We ran r²SCAN+rVV10 on a freestanding sheet of TlAu₃O₆ in C2/m (1 monolayer) and found that its electron affinity is 4.8 eV.
We ran HSE on LuAlB2O6 in R-3 and found that its calculated widest gap near the Fermi level is 7.776 eV and its calculated gap between filled and empty levels is 7.776 eV.
When Au at the Si position in zinc-blende SiGe (12.5% Au-doped) is calculated with DD-PBE0 (remark: doubtful), the net spin moment of the cell is 0.250 μB and the largest spin moment on one atom is 0.035 μB.
We ran GGA-PBEsol on the (100) surface of Hf2ZrNbN4 in I-4m2 (11.2 Å film) and found that its work function is 2.5 eV.
We ran r²SCAN on ScIn₄N₅ in I4/m and found that its lattice constant a is 7.317 Å, its lattice constant c is 4.654 Å, its density is 7.654 g/cm³, its mean distance to the nearest neighbour is 2.296 Å and its shortest distance between two atoms is 2.286 Å.
When Co₂AgAl in P6̄m2 is calculated with PET-OMat-S (machine-learned potential), the lowest optical phonon at the zone centre (negative if imaginary) is 71.14 cm⁻¹.
When W₂Cr₄GeSi in P4/mmm is calculated with r²SCAN+rVV10, the density of states within about 0.4 eV of the Fermi level is 0.526 states/eV per atom, the spin polarisation near the Fermi level is -37.41 % and the largest spin moment on one atom is 1.348 μB.
When Pb6Te3Se2S in Pmm2 is calculated with HISS (remark: doubtful), the hole mass (harmonic mean over directions) is 0.117 m_e.
We ran PBEsol+SOC on Co₅PdCu₂O₂ in I4/mmm and found that its density of states within about 0.4 eV of the Fermi level is 1.179 states/eV per atom, its largest spin moment on one atom is 1.301 μB and its largest orbital moment on one atom, in size is 0.119 μB.
We ran HSE on ScGaN₂ in R3̄m and found that its volume is 10 Å³ per atom.
When ScInGaN₃ in C2/m is calculated with r²SCAN+D3(BJ)-ATM, the calculated widest gap near the Fermi level is 2.031 eV and the calculated gap between filled and empty levels is 2.031 eV.
When a neutral K vacancy in RbK₂Cu₃As₂ in R3̄m (32-site supercell) is calculated with r²SCAN, the mean outward shift of the defect site's first shell of neighbours is -0.075 Å and the largest shift of a host atom is 0.408 Å.